intermetallic Al5Zn (space group No. 187) / GGA-PBEsol / bulk modulus 79 GPa
In2GaAlP4 (indium gallium aluminum phosphide) (space group No. 6) / r²SCAN / energy of formation -0.5 eV per atom
KAlSeTe (space group No. 24) / LDA / volume 31 Å³ per atom
BaCO3 (space group R32) / r²SCAN / computed band gap 4.8 eV